DFT results

With harmonic transition-state theory on optB88-vdW//rev-vdW-DF2, we obtain for the surface reaction Al(CH$_{3}$CH(CH$_{2}$)CH$_{3}$)Cl$_{2}$(ads) → Al(CH$_{3}$CH(CH$_{2}$)CH$_{3}$)Cl(ads) + Cl(ads) on RuAl(110) with Al/Ru termination (remark: the same calculation in rev-vdW-DF2 missed its lab check on barriers) a log10 of the forward rate constant in s⁻¹ at 200 °C of 10.2, a log10 of the forward rate constant in s⁻¹ at 300 °C of 10.7, a log10 of the forward rate constant in s⁻¹ at 400 °C of 11.0, a log10 of the backward rate constant in site⁻¹ s⁻¹ at 300 °C and unit coverages of 11.7 and a log10 of the probability of reaction per surface impingement from the gas at 300 °C of 0.0. Calculations on the reaction Ta(NH2)Cp(CO)2* → TaCp(NH)(CO)2* + H* on N-terminated ε-TaN(10-11) with harmonic transition-state theory on rev-vdW-DF2 (remark: this method missed its lab check on barriers) yield a log10 of the forward rate constant in s⁻¹ at 200 °C of 10.1, a log10 of the forward rate constant in s⁻¹ at 300 °C of 10.5, a log10 of the forward rate constant in s⁻¹ at 400 °C of 10.8 and a log10 of the backward rate constant in site⁻¹ s⁻¹ at 300 °C and unit coverages of -0.2. With HSE06 ΔSCF on r²SCAN+rVV10 geometries, we obtain for a C atom (in C4H12NO3Si; bonded to 3 H and C; C-C 1.51 Å) of the adsorbed product of the step O-SiH2(NEt2)* + O3 → O-SiH2(NEtCHMe-OOOH)* (earlier: SiH2(NEt2)2 binds at O-H and loses NEt2 as HNEt2) on (101)-oriented α-cristobalite SiO$_{2}$ with a single-silanol surface concentration of 4.9 × 10¹⁴ cm⁻² (coverage 0.61 per nm²) (remark: its lab check passed, but had no case like this; the product may have lower forms) a binding energy E$_{b}$ of the carbon 1s level with respect to the vacuum level of the surface without adsorbates (calibrated to one measured line) of 290.86 eV. Calculations on a regular Al-Sn bond near the interface of amorphous Al2O3 on SnO(001) (0.7 Å into the SnO from interface 1, total charge 0, reaction: Al-Sn + NH3 → Al-NH2 + H-Sn) with RPBE (remark: one path at one site in one model; may include a change elsewhere in the stack; not checked against measurements) yield a ΔE$_{IS}$ vs. neutral site + NH$_{3}$(g) of 0.40 eV, an energy of the transition state with respect to the neutral site plus free NH$_{3}$ of 3.66 eV and an energy of the reaction-path end point relative to the neutral site and NH$_{3}$ at infinite separation of 2.08 eV. With PBEsol on HSE06 geometries, we obtain for silver at an interstitial site (Ag$_\text{i}$) in monoclinic hafnium oxide (P2$_{1}$/c) (charge +2, spin 1/2, about Ci symmetry, nucleus: Hf with 7 O at 2.02 to 2.31 Å, 3.31 Å from the atom with the most spin, mean of 2 alike) a spin density integrated over the atom's Voronoi cell of 0.001 electrons. With LC-ωPBE-D3(BJ)/SMD//B3LYP-D4, we obtain for the aqueous oxidation of the Si-Si bond of SiH(NH2)2-SiH3 (a cluster model of silicon-rich nitride) by H2O2 (3 further explicit waters, etchant at 1 mol/L, multistep oxidation) (remark: this method missed its lab check) a complexation free energy at 25 °C (reactant complex minus separated reactants) of 21.2 kJ mol⁻¹, a free energy of the adduct intermediate relative to the isolated reactants at 25 °C of -11.7 kJ mol⁻¹, a Gibbs free energy change from the separate reactants to transition state 2 (Si–O bond formation, Si–Si and O–O bond rupture, H transfer) at 25 °C of 44.2 kJ mol⁻¹ and a product-complex free energy at 25 °C, referenced to the free reactants of -561.1 kJ mol⁻¹. With HSE06//r²SCAN+rVV10, we obtain for initially bare α-Al2O3(0001), after replacing 5.1 O per nm² by S (1.37 nm² cell) (remark: a rebuilt layer, which a real surface needn't reach) a modification-induced vacuum level shift, measured against the potential deep inside the slab of 2.28 eV. Calculations on a freestanding 1.26-nm-thick (001)-oriented thin film of iridium monosilicide (Pnma) (16 atomic layers, both faces Si-terminated and cut 0.89 Å above the next Ir layer) with DFT-r2SCAN yield a Fermi-level DOS per atom of 0.412 states/(eV atom). With r²SCAN+rVV10, we obtain for a NiAl(001)/PbZr$_{0.5}$Ti$_{0.5}$O$_{3}$(001)/NiAl(001) capacitor (P4mm film, Ni-terminated electrodes) under short-circuit boundary conditions (16 cation planes thick, ending in (Zr,Ti)O2 below and PbO above, ordered alloy, CsCl-type NiAl strained to fit the film, abrupt single-domain model, polarized away from the top interface, at the interface that the polarization points away from) (remark: not checked against measurements) a d$_{int}$ (last cation plane of the film to first plane of the electrode) of 2.38 angstrom, an interface-plane rumpling on the electrode side of 0.24 angstrom, a σ$_{Bader}$ (electrode half next to the interface) of 1.74 e/nm², an average net Bader charge of the outermost O in the film of -1.20 e and a maximum height of the film's O atoms above its outermost cation plane of 0.49 angstrom. Calculations on the band of the symmetric C-H stretch of CH2 bonded to C and Ir (one mode per cell) at the reacting site after the step Pt(MeCp)Me3 → C9H15Pt* + H* (Pt(MeCp)Me3 dissociates at a C-H bond of the ring's methyl) on Ir(111), with a quarter layer of O in fcc hollows (2×2) (1.0 nm² cell) with r²SCAN+rVV10 (remark: the product may have lower forms) yield a ⟨d⟩ of the stretching bonds of 1.092 angstrom and a k$_{∥}$ (Cartesian, interatomic, along the bond) of 30.3 eV/Å². Calculations on a (110)-oriented SrTiO$_{3}$/CaTiO$_{3}$ perovskite superlattice (1 and 3 cation planes in turn, stress-free, space group Pcc2, pseudocubic axes a ≤ b) with DFT-PBEsol (remark: not checked against measurements; the cell is polar, so this may be a frozen ferroelectric's response; omits the quantum motion that keeps real SrTiO3 non-polar) yield an ionic contribution to the polarization based on formal charges of 26.0 μC/cm². With r²SCAN+rVV10, we obtain for initially unpassivated copper (100) surface with sulfur adsorbed to an areal density of 3.9 atoms/nm² (1.01 nm² cell) (remark: from a provisional projection) a bond-averaged S-Cu ICOHP for added S atoms with Cu coordination number 4 of -2.00 eV and a mean ICOBI per S–Cu bond, added S with 4 Cu neighbors of 0.29. With LAK ΔSCF on r²SCAN geometries, we obtain for an O atom (neighbours Ga at 1.85 Å (which has 4 O), Ga at 1.90 Å (4 O), Zn at 2.19 Å (5 O), Ga at 2.26 Å (5 O); 3.11 Å from the defect) at an O vacancy with one H 3.9 Å away (charge -1; as H on metal; the missing O was bonded to 1 Ga and 3 Zn; the metals nearest to the vacant site are Ga at 1.6 Å, Zn at 1.6 Å, Ga at 2.0 Å, Ga at 3.2 Å and Ga at 3.3 Å) in amorphous In-Ga-Zn oxide (In:Ga:Zn = 1:3:2) (remark: not checked against measurements; a learned potential made the glass; it may ionize in a larger cell; metals trap two of the electrons, and in HSE06 such forms are almost never as stable as charge +1; without the cell's charged background, about 0.2 eV higher per unit of positive charge) an O 1s BE shift vs. mean O BE of the defect-free film of -0.04 eV. Calculations on a W vacancy near the interface of amorphous Al$_{2}$O$_{3}$ on monolayer WSe$_{2}$ (3.2 Å into the monolayer WSe2 from interface 2, at a site bonded to 6 Se) with HSE06+D3(BJ) (remark: one site in one model) yield a total spin magnetic moment (q = 0) of 0.00 Bohr magnetons and a minimum Se–Se distance across the vacancy (q = 0) of 3.21 angstrom. Calculations on the reaction AsH3(g) → AsH2* + H* (dissociative adsorption) at the two atoms of one dimer (bare As and bare As) on clean AlAs(001) with the β form of the centred (4×4) reconstruction (the dimer is the middle one of its block, 1.28 nm² cell) with HSE06-D3(BJ)//r²SCAN+rVV10 (remark: r2SCAN+rVV10 missed its lab check on barriers) yield an intrinsic activation energy (adsorbed state to transition state) of 1.73 eV, a TS energy relative to isolated reactants of 1.30 eV and an overall energy barrier (largest rise from any state to a subsequent one) of 1.73 eV. Calculations on an N vacancy near the interface of SiO$_{2}$ on the polar faces of GaN (5.9 Å into the GaN from interface 2, the N face, (000-1), of GaN against SiO2) with DFT-r2SCAN (remark: one site in one model; one charge is only metastable; an unsure charge correction; the same calculation in HSE06 missed its lab check) yield a defect transition level (+3/+2) above E$_{V}$ of GaN of -0.01 eV and a defect transition level (+3/+1) above E$_{V}$ of GaN of -0.06 eV. With DFT-r2SCAN, we obtain for a palladium substitutional on aluminum (Pd$_\text{Al}$) in Al$_{7}$BN$_{8}$ (Cm) (an ordered alloy, on the 4b site with 4 N neighbours at a mean 1.90 Å) (remark: the spin is unsure) a local magnetic moment on the Pd atom in charge state +2, within its PAW sphere of 0.46 Bohr magnetons, a local magnetic moment on the Pd atom in charge state 0, within its PAW sphere of 0.37 Bohr magnetons and a local magnetic moment on the Pd atom in charge state -2, within its PAW sphere of 0.46 Bohr magnetons. Calculations on an O atom (bonded to 3 Ga; 2.96 Å from the defect) at an O vacancy (charge +2; the missing O was bonded to 3 Ga; nearest metals Ga at 1.9 Å, Ga at 2.6 Å, Ga at 2.8 Å, Ga at 3.0 Å and Ga at 3.0 Å) in a-Ga-Zn-O (cation ratio Ga:Zn = 5:1) with LAK on r²SCAN geometries (remark: such values missed their lab check; a learned potential made the glass; includes a lasting rearrangement of the glass) yield a ¹⁷O quadrupole coupling constant (C_Q) of 4.07 MHz. Calculations on a substitutional tellurium dopant (Te$_\text{Ge}$) in diamond-cubic germanium (Fd$\bar{3}$m) (neutral) with HSE06 (partly with r²SCAN force constants) + T-matrix and Boltzmann transport (remark: the same calculation in r2SCAN missed its lab check; from a small supercell, whose images affect the defect strongly; the force constants are rough) yield a threshold defect concentration (10% decrease in lattice thermal conductivity κ$_{lat}$, 300 K) of 1e+19 cm^-3 and a threshold defect concentration (50% decrease in lattice thermal conductivity κ$_{lat}$, 300 K) of 1.7e+20 cm^-3. With PBEsol (partly with r²SCAN force constants) + T-matrix and Boltzmann transport, we obtain for a phosphorus substitutional on aluminum (P$_\text{Al}$) in aluminum antimonide (F$\bar{4}$3m) (charge +1, 1 unpaired electron, no free-carrier scattering, 1e20 defects/cm³) (remark: the same calculation in r2SCAN missed its lab check on dopants that give free carriers; the defect's scattering is probably a little low; leaves out scattering by the defect's spin or reorientation; from a small supercell, whose images affect the defect strongly) a suppression of the phonon thermal conductivity at 300 K of 45 % and a defect contribution to the thermal resistivity at 300 K of 20 m K/kW. Calculations on BAs (space group F-43m) doped with 5.7×10²⁰ cm⁻³ Zn occupying 1.56% of the B sublattice (periodic array of neutral dopants, at the undoped r2SCAN lattice, no spin-orbit coupling) with LAK on r²SCAN geometries (remark: not checked against measurements) yield a ΔE$_{VBM}$ (doped minus undoped, host cores aligned) of 0.191 eV, a VBM spectral weight of 80 %, a Zn contribution to the valence band maximum of 5.5 %, a host-core-aligned shift of the conduction band minimum (CBM) with doping of 0.036 eV, a fraction of spectral weight preserved at the conduction band edge of 98 % and a Zn-projected weight of the conduction-band edge of 0.6 %. Calculations on one Ar atom on free-standing monolayer 1H-MoS2 with one Mo vacancy (at the transition state for passing through) with r²SCAN+rVV10 yield a Δr_S, mean in-plane displacement of the nearest S atoms away from the guest of 0.40 angstrom. With r²SCAN+rVV10, we obtain for the reaction Y* + F* + CH3OH(g) → Y(OCH3)* + HF(g) at a top Y atom (originally bonded to 3 O and 3 F) on fluorinated bixbyite Y2O3(111), with 3.1 F per nm² (1.94 nm² cell) (remark: not checked against measurements) a ΔE$_{uptake}$ of the ligand of 0.56 eV. With PBEsol on rescaled r²SCAN geometries, we obtain for a free-standing 0.46 nm diameter [110] nanowire of Al2Sc (Fd-3m) (5 atoms per repeat, as Al3Sc2) (remark: not checked against measurements) an excess energy with respect to bulk at 0 K with metallic scandium as the reference for surplus atoms of 1.688 eV per atom and a surface energy per nominal area at 0 K (excess atoms referenced to Sc metal) of 1.75 J m-2.